First-principles data

crystal, symmetry, method, electron effective mass [m₀]
rhombohedral CdZn4Se2Te3, R3m, optB88-vdW, 0.06